DFT results

cubic Mn3Ga [Fm-3m], at 6 GPa | PBEsol | density of states within about 0.2 eV of the Fermi level: 1.078 states/eV per atom | mean Fermi velocity: 1.547 10⁵ m/s | largest spin moment on one atom: 2.325 μB; vs lab value: Mn3Ga (D0_22, I4/mmm) at ambient pressure: ordered moment = 3.29 μB (for Mn, 2b site, total magnitude, tilted 21 deg from c-axis, neutron diffraction)
Ir2InB [Cmcm] | r2SCAN (remark: doubtful: the average over energy may be far from the value at the Fermi level itself, and can even change the other way) | density of states within about 0.2 eV of the Fermi level: 0.291 states/eV per atom
niobium carbide (Nb2C) [P-3m1], sheared by +2.4% between the [1-100] and [11-20] axes | MS-PBEl | density of states within about 0.2 eV of the Fermi level: 0.392 states/eV per atom | mean Fermi velocity: 3.076 10⁵ m/s | energy relative to the unstrained cell: 3.418 meV/atom | shear stress: 3.238 GPa
CoZn6Pd intermetallic [P4/mmm], 10 GPa | LDA | density of states within about 0.2 eV of the Fermi level: 0.477 states/eV per atom
Ti2SiGe [C2/m], +1% biaxial strain in the (100) plane, other dimensions held | PBEsol | density of states within about 0.2 eV of the Fermi level: 0.549 states/eV per atom | energy relative to the unstrained cell: 2.363 meV/atom | mean in-plane stress, positive in tension: 2.628 GPa
Cr5Ni3 [Cmmm] | rVV10 | density of states within about 0.2 eV of the Fermi level: 1.029 states/eV per atom
hafnium zirconium nitride (Hf2Zr2N3) [R3m], uniaxial strain ε = +1.6% along [0001] | r2SCAN | density of states within about 0.2 eV of the Fermi level: 0.627 states/eV per atom | energy relative to the unstrained cell: 3.522 meV/atom | uniaxial stress, positive in tension: 5.343 GPa
CrFe5Pd intermetallic [R3m] | SOGGA11 | density of states within about 0.2 eV of the Fermi level: 1.566 states/eV per atom | spin polarisation near the Fermi level: 10.61 % | largest spin moment on one atom: 2.040 μB
Ni2Cu2In5Bi intermetallic [P3m1] | PBEsol | density of states within about 0.2 eV of the Fermi level: 0.386 states/eV per atom
iron cobalt nitride (FeCo3N) [Pm-3m], uniaxial strain ε = -1.2% along [110] | SCAN | density of states within about 0.2 eV of the Fermi level: 0.587 states/eV per atom | spin polarisation near the Fermi level: -72.44 % | largest spin moment on one atom: 3.219 μB
Zn2InBi2 intermetallic [I4/mmm], keeping the Zn2InSb2 lattice | HSE06 | density of states within about 0.2 eV of the Fermi level: 0.294 states/eV per atom
Co4Cu3 intermetallic [R-3m] | r2SCAN | density of states within about 0.2 eV of the Fermi level: 0.518 states/eV per atom | spin polarisation near the Fermi level: -47.68 % | largest spin moment on one atom: 1.872 μB
hafnium zirconium tantalum sulfide (HfZrTaS6) [R3] | PBEsol | density of states within about 0.2 eV of the Fermi level: 0.399 states/eV per atom
LaZrCo2Ge2 [P-3m1] | r2SCAN | density of states within about 0.2 eV of the Fermi level: 0.604 states/eV per atom
VNiSi [P63/mmc] | rSCAN | density of states within about 0.2 eV of the Fermi level: 0.878 states/eV per atom
CaCd intermetallic [Pnma] | WC | density of states within about 0.2 eV of the Fermi level: 0.845 states/eV per atom
Ti4SnSiC2 [P-6m2], uniaxial strain ε = +0.5% along [11-20] | HSE06 | density of states within about 0.2 eV of the Fermi level: 0.307 states/eV per atom | energy relative to the unstrained cell: 0.310 meV/atom | uniaxial stress, positive in tension: 1.491 GPa
BaMg2Cd3 intermetallic [P4/mmm], keeping the BaMg2Au3 lattice | MVS | density of states within about 0.2 eV of the Fermi level: 0.401 states/eV per atom
chromium copper nitride (Cr2CuN) [Pmmn] | HSE06 | density of states within about 0.2 eV of the Fermi level: 0.594 states/eV per atom
titanium indium tin carbide (Ti4InSnC2) [P-6m2] | HSE06 | density of states within about 0.2 eV of the Fermi level: 0.284 states/eV per atom | shear modulus (Hill average): 111.0 GPa | Young's modulus (Hill average): 266.4 GPa | elastic constant C11: 311.5 GPa | elastic constant C12: 84.84 GPa | elastic constant C13: 64.12 GPa
VCrFe4 intermetallic [F-43m] | r2SCAN (remark: doubtful) | density of states within about 0.2 eV of the Fermi level: 0.335 states/eV per atom | spin polarisation near the Fermi level: 31.75 % | shear modulus (Hill average): 94.70 GPa | Young's modulus (Hill average): 233.5 GPa | elastic constant C11: 264.0 GPa | elastic constant C12: 86.36 GPa
Hf3GeO [Cmcm], +1.2% uniaxial strain along [100] | mBEEF | density of states within about 0.2 eV of the Fermi level: 0.291 states/eV per atom
Ag4Al3 intermetallic [I4mm], (001) in-plane biaxial strain of -1.2% | AM05 (remark: doubtful) | density of states within about 0.2 eV of the Fermi level: 0.378 states/eV per atom
lanthanum nickel oxide (LaNiO3) [R-3c], (0001) in-plane biaxial strain of +1.5% | HSE06 | density of states within about 0.2 eV of the Fermi level: 0.237 states/eV per atom | energy relative to the unstrained cell: 5.172 meV/atom | mean in-plane stress, positive in tension: 4.916 GPa